r²SCAN-D4/SMD//B3LYP-D4 predicts that the Ge-Ge bond-breaking step in germanium etching by aqueous F⁻ (cluster model GeF<sub>3</sub>-GeH<sub>3</sub>) (3 further explicit waters, etchant at 1 mol/L, associative path) (remark: this method missed its lab check) has a Gibbs free energy of association of the separated reactants into the reactant complex at 25 °C of 33.1 kJ mol⁻¹, a Gibbs free energy of the first intermediate (adduct) relative to the separated reactants at 25 °C of -15.3 kJ mol⁻¹, a free energy of the second transition state (formation of the Ge–O bond) relative to the isolated reactants at 25 °C of -0.4 kJ mol⁻¹, a free energy of intermediate 2 (an adduct) with respect to the isolated reactants at 25 °C of -8.3 kJ mol⁻¹, a Gibbs energy of the third transition state relative to the separated reactants (Ge-Ge breaks and H transfer, 25 °C) of 112.7 kJ/mol and a G(Int3) − G(separated reactants) at 25 °C (Int3: bond cleaved, new group on the centre) of 104.4 kJ mol⁻¹.
r²SCAN+rVV10//rev-vdW-DF2 predicts that the reaction tmeda* → CH3N(CH3)CH2CHN(CH3)CH3* + H* on Ni(111) (tmeda: tetramethylethylenediamine) (remark: not checked against measurements) has a reaction energy E<sub>rxn</sub>, non-interacting separate adsorbates of -0.23 eV.
rev-vdW-DF2//r²SCAN+rVV10 gives the removal of one surface atom as H2O(g) on rearranged hydroxylated h-La<sub>2</sub>O<sub>3</sub>(0001) (OH-terminated) + 1.7 adsorbed HCl/nm² (1.20 nm² cell) (remark: not checked against measurements; a rebuilt layer, which a real surface needn't reach; an upper bound) a lowest removal energy found among the sites, with any ligands supplied by the surface of 1.55 eV.
PBEsol predicts that the Σ65 (740)[001] symmetric tilt grain boundary in diamond-cubic Si (remark: from thin grains and few k-points, so it can be tenths of an eV off) has a highest occupied level relative to the bulk VBM of -0.01 eV and a lowest unoccupied level relative to the bulk CBM of 0.10 eV.